Calculated properties

Q: What does r2SCAN+rVV10 give for monoclinic (P21/c) Hf0.5Zr0.5O2 with Ga on 6.25% of the cation sites and compensating vacancies on 1.56% of the O sites (clamped to the polar phase's (111) plane at -2% biaxial strain, in its own lowest orientation, one quasi-random Hf15Zr15Ga2O63 cell) (remark: the monoclinic phase is strongly distorted)?
A: The ECN of Ga is 4.7, the average bond length l_av of Ga is 1.948 Å, the ECN of Hf is 6.3, the average bond length l_av of Hf is 2.109 Å, the ECN of Zr is 6.2 and the average bond length l_av of Zr is 2.117 Å.

Task: estimate the r2SCAN+rVV10 result for wurtzite GaN with Zn on 6.25% of the cation sites and compensating vacancies on 2.08% of the N sites (stress-free, one quasi-random Ga45Zn3N47 cell).
Answer: ECN of Ga 3.9, average bond length l_av of Ga 1.940 Å, ECN of Zn 3.6, average bond length l_av of Zn 1.993 Å, ECN of N 4.0 and average bond length l_av of N 1.943 Å

Q: What does r2SCAN+rVV10 give for Pca2₁ Hf0.5Zr0.5O2 with Ga on 6.25% and Ta on 6.25% of the cation sites (0 GPa, Hf14Zr14Ga2Ta2O64 quasirandom supercell, single configuration)?
A: The ECN of Ga is 5.6, the average bond length l_av of Ga is 2.017 Å, the ECN of Hf is 6.7, the average bond length l_av of Hf is 2.125 Å, the ECN of Zr is 6.7 and the average bond length l_av of Zr is 2.140 Å.

Task: estimate the r2SCAN+rVV10 result for wurtzite GaN with Sr on 8.33% of the cation sites and Si on 8.33% of the cation sites (stress-free, one quasi-random Ga40Sr4Si4N48 cell).
Answer: ECN of Ga 3.9, average bond length l_av of Ga 1.948 Å, ECN of Sr 4.0, average bond length l_av of Sr 2.362 Å, ECN of Si 3.9 and average bond length l_av of Si 1.793 Å

Q: What does r2SCAN+rVV10 give for zinc blende GaN with Y on 8.33% of the cation sites (stress-free, one quasi-random Ga44Y4N48 cell)?
A: The ECN of Ga is 4.0, the average bond length l_av of Ga is 1.953 Å, the ECN of Y is 4.0, the average bond length l_av of Y is 2.196 Å, the ECN of N is 3.9 and the average bond length l_av of N is 1.961 Å.

Task: estimate the r2SCAN+rVV10 result for wurtzite GaN with Zn on 8.33% of the cation sites and Nb on 4.17% of the cation sites (stress-free, one quasi-random Ga42Zn4Nb2N48 cell).
Answer: ECN of Ga 4.0, average bond length l_av of Ga 1.945 Å, ECN of Zn 4.0, average bond length l_av of Zn 2.019 Å, ECN of Nb 3.9 and average bond length l_av of Nb 1.946 Å

Q: What does r2SCAN+rVV10 give for wurtzite GaN (stress-free)?
A: The ECN of Ga is 4.0, the average bond length l_av of Ga is 1.944 Å, the ECN of N is 4.0 and the average bond length l_av of N is 1.944 Å.

Q: What does r2SCAN+rVV10 give for sphalerite-structure GaN:Sb (8.33 at.% of cations) (0 GPa, Ga44Sb4N48 quasirandom supercell, single configuration)?
A: The ECN of Ga is 4.0, the average bond length l_av of Ga is 1.953 Å, the ECN of Sb is 3.8, the average bond length l_av of Sb is 2.176 Å, the ECN of N is 3.9 and the average bond length l_av of N is 1.960 Å.

Task: estimate the r2SCAN+rVV10 result for zinc- and tantalum-codoped wurtzite GaN, with 4.17% and 2.08% of cation sites occupied, respectively (0 GPa, Ga45Zn2TaN48 quasirandom supercell, single configuration).
Answer: ECN of Ga 4.0, average bond length l_av of Ga 1.944 Å, ECN of Zn 4.0, average bond length l_av of Zn 2.019 Å, ECN of Ta 4.0 and average bond length l_av of Ta 1.946 Å

Task: estimate the r2SCAN+rVV10 result for wurtzite GaN alloyed with La at 8.33% of the cation sites ((0001) thin film under +3% biaxial strain, one quasirandom Ga44La4N48 supercell).
Answer: ECN of Ga 3.9, average bond length l_av of Ga 1.983 Å, ECN of La 4.2, average bond length l_av of La 2.367 Å, ECN of N 3.8 and average bond length l_av of N 1.989 Å

Task: estimate the r2SCAN+rVV10 result for wurtzite GaN alloyed with Sb at 16.7% of the cation sites (0 GPa, Ga40Sb8N48 quasirandom supercell, single configuration).
Answer: ECN of Ga 4.0, average bond length l_av of Ga 1.960 Å, ECN of Sb 3.5, average bond length l_av of Sb 2.157 Å, ECN of N 3.8 and average bond length l_av of N 1.974 Å

Q: What does r2SCAN+rVV10 give for zinc blende GaN with Zn on 25% of the cation sites and Si on 25% of the cation sites (stress-free, one quasi-random Ga24Zn12Si12N48 cell)?
A: The ECN of Ga is 3.9, the average bond length l_av of Ga is 1.934 Å, the ECN of Si is 3.9, the average bond length l_av of Si is 1.765 Å, the ECN of Zn is 3.9 and the average bond length l_av of Zn is 1.999 Å.

Task: estimate the r2SCAN+rVV10 result for beryllium- and silicon-codoped wurtzite GaN, with 25% and 25% of cation sites occupied, respectively (0 GPa, Ga24Be12Si12N48 quasirandom supercell, single configuration).
Answer: ECN of Ga 3.9, average bond length l_av of Ga 1.922 Å, ECN of Be 3.7, average bond length l_av of Be 1.781 Å, ECN of Si 3.9 and average bond length l_av of Si 1.759 Å

Q: What does r2SCAN+rVV10 give for (Mg, Zr) co-doped layered hexagonal GaN with 8.33% Mg and 8.33% Zr on the cation sites, layers held flat (0 GPa, Ga40Mg4Zr4N48 quasirandom supercell, single configuration)?
A: The ECN of Ga is 3.7, the average bond length l_av of Ga is 1.957 Å, the ECN of Mg is 4.3, the average bond length l_av of Mg is 2.095 Å, the ECN of Zr is 4.4 and the average bond length l_av of Zr is 2.091 Å.

Q: What does r2SCAN+rVV10 give for zinc- and hafnium-codoped wurtzite GaN, with 16.7% and 16.7% of cation sites occupied, respectively ((0001) thin film under -2% biaxial strain, one quasirandom Ga32Zn8Hf8N48 supercell)?
A: The ECN of Ga is 3.9, the average bond length l_av of Ga is 1.936 Å, the ECN of Zn is 3.9, the average bond length l_av of Zn is 2.014 Å, the ECN of Hf is 4.0 and the average bond length l_av of Hf is 2.029 Å.

Q: What does r2SCAN+rVV10 give for wurtzite GaN with Zn on 12.5% of the cation sites and compensating vacancies on 4.17% of the N sites (0 GPa, Ga42Zn6N46 quasirandom supercell, single configuration)?
A: The ECN of Ga is 3.9, the average bond length l_av of Ga is 1.940 Å, the ECN of Zn is 3.2, the average bond length l_av of Zn is 1.958 Å, the ECN of N is 4.0 and the average bond length l_av of N is 1.942 Å.